We ran DFT-r2SCAN on Hf4N3 (R3m, No. 160) and found that its photon-energy span of the hyperbolic band is 0.00 eV, its CIELAB chroma is 8, its L* is 77, its a* is 0.00, its b* is 8.4 and its lowest plasma energy ħω_p over all polarisations is 2.08 eV.

When Li3Al2 (R-3m, No. 166) is calculated with DFT-r2SCAN, the minimum plasma frequency over all directions is 5.14 eV, the free-carrier plasma frequency along the direction where it is highest is 5.47 eV, the Fermi velocity (RMS average) is 9.79 10⁵ m/s, the ρ_0λ is 16.8 10⁻¹⁶ Ω m², the ρλ figure of merit along the optimum axis is 16.0 10⁻¹⁶ Ω m² and the highest ρλ among the transport axes is 18.9 10⁻¹⁶ Ω m².